As₂Te₅ (C2/m, #12) was studied in rVV10, where its density of states N(E) averaged over approximately EF ± 0.4 eV equals 0.238 states/eV per atom.
Within hybrid DFT (HSE06), Ca4ZnCu5Al2 (Amm2) is found to have a density of states N(E) averaged over approximately EF ± 0.4 eV of 0.374 states/eV per atom and a mixing enthalpy with respect to P63/mmc Ca₂Zn₃Al and P63/mmc Ca₂Cu₃Al of -3.025 meV per atom.
Ag substituting for Cu (site 3 of 3) in Ca2Cu4AlGe3 (C222) (1 in 12) was studied in HSEsol, where its density of states N(E) averaged over approximately EF ± 0.4 eV equals 0.323 states/eV per atom.
Neutral interstitial aluminum in YGa₄Al (Pmma, #51) (supercell size: 48 atoms) was studied in hybrid DFT (HSE06), where its density of states N(E) averaged over approximately EF ± 0.4 eV equals 0.301 states/eV per atom.
Within DFT (PBEsol), barium replacing cesium in Cs₂VCl₄Br₂ (I4/mmm, #139) (1 out of 8) is found to have a density of states N(E) averaged over approximately EF ± 0.4 eV of 0.450 states/eV per atom, a spin polarization near the Fermi level of 99.92 %, a cell spin magnetic moment of 5 μB and a maximum spin magnetic moment on a single atom of 1.184 μB.
Within hybrid DFT (HSE06), Ni₂AuIn₂ (P3m1, #156) is found to have a density of states N(E) averaged over approximately EF ± 0.4 eV of 0.390 states/eV per atom.
Cadmium replacing magnesium in SrMgAu₅ (I4̄m2, #119) (1 out of 4) was studied in OFR2, where its density of states N(E) averaged over approximately EF ± 0.4 eV equals 0.331 states/eV per atom.
A neutral Pd-on-Fe antisite in Fe12PtPd3 (Im-3m) (32-atom cell) was studied in MS-B86bl, where its density of states N(E) averaged over approximately EF ± 0.4 eV equals 0.887 states/eV per atom, its spin polarization near the Fermi level equals -65.43 %, its cell spin magnetic moment equals 67.7 μB and its maximum spin magnetic moment on a single atom equals 2.861 μB.
Within DFT (LDA), YPd3Al2 (P63/mmc) is found to have a density of states N(E) averaged over approximately EF ± 0.4 eV of 0.430 states/eV per atom.
Within hybrid DFT (HSE06), a neutral hafnium-on-iron antisite in HfFe₄Pd (F4̄3m, #216) (supercell size: 24 atoms) is found to have a density of states N(E) averaged over approximately EF ± 0.4 eV of 0.489 states/eV per atom, a spin polarization near the Fermi level of -29.85 %, a cell spin magnetic moment of 38.18 μB and a maximum spin magnetic moment on a single atom of 3.052 μB.
AuCuSi (F4̄3m, #216) was studied in DFT (r2SCAN) (remark: doubtful), where its density of states N(E) averaged over approximately EF ± 0.4 eV equals 0.376 states/eV per atom.
FeCo₄Ni₄ (I4/mmm, #139) was studied in DFT (r2SCAN), where its density of states N(E) averaged over approximately EF ± 0.4 eV equals 0.943 states/eV per atom, its spin polarization near the Fermi level equals -71.69 % and its maximum spin magnetic moment on a single atom equals 3.006 μB.
Within DFT (r2SCAN), Ag₃Hg (Pm3̄m, #221) is found to have a density of states N(E) averaged over approximately EF ± 0.4 eV of 0.266 states/eV per atom.
Hf₅Al₂N₃ (R3̄m, #166) was studied in OFR2, where its density of states N(E) averaged over approximately EF ± 0.4 eV equals 0.330 states/eV per atom.
A neutral magnesium vacancy (next to 1 Ca, 12 Mg and 1 Pd) in CaMg₁₁Pd (C2/m, #12) (supercell size: 52 atoms) was studied in DFT (r2SCAN), where its density of states N(E) averaged over approximately EF ± 0.4 eV equals 0.453 states/eV per atom.
Within vdW-DF-cx, Pd₈AuIn₂ (C2/m, #12) is found to have a density of states N(E) averaged over approximately EF ± 0.4 eV of 0.629 states/eV per atom.
Within GFN1-xTB (tight binding), a neutral niobium-on-tungsten antisite (site 2 of 2) in NbW₂MoSe₈ (Cm, #8) (supercell size: 24 atoms) is found to have a density of states N(E) averaged over approximately EF ± 0.4 eV of 0.604 states/eV per atom.
Within r2SCAN+rVV10, a neutral molybdenum-on-gallium antisite in MoMnGaC (P6₃mc, #186) (supercell size: 32 atoms) is found to have a density of states N(E) averaged over approximately EF ± 0.4 eV of 0.500 states/eV per atom, a spin polarization near the Fermi level of -3.86 %, a cell spin magnetic moment of 18.79 μB and a maximum spin magnetic moment on a single atom of 2.639 μB.
A neutral aluminum-on-titanium antisite in Ti₆Al₂N (P3̄m1, #164) (supercell size: 27 atoms) was studied in hybrid DFT (HSE06), where its density of states N(E) averaged over approximately EF ± 0.4 eV equals 0.579 states/eV per atom.
Within r2SCAN+D3(BJ), TaCoTe₂ (P2₁/c, #14) is found to have a density of states N(E) averaged over approximately EF ± 0.4 eV of 0.636 states/eV per atom.
A neutral carbon vacancy (next to 3 Ti and 3 W) in Ti₂WTa₂C₅ (R3m, #160) (supercell size: 40 atoms) was studied in DFT (r2SCAN), where its density of states N(E) averaged over approximately EF ± 0.4 eV equals 0.320 states/eV per atom.
A neutral aluminum-on-scandium antisite in Sc₃AgAl₃Ge₂ (P31m, #157) (supercell size: 27 atoms) was studied in SOGGA, where its density of states N(E) averaged over approximately EF ± 0.4 eV equals 0.489 states/eV per atom.
C15 TaV₂ was studied in MS-B86bl, where its density of states N(E) averaged over approximately EF ± 0.4 eV equals 1.336 states/eV per atom.
Cadmium replacing gallium in MnCu₆Ga (Amm2, #38) (1 out of 4) was studied in DFT (PBEsol), where its density of states N(E) averaged over approximately EF ± 0.4 eV equals 0.412 states/eV per atom, its cell spin magnetic moment equals 0.074 μB and its maximum spin magnetic moment on a single atom equals 3.650 μB.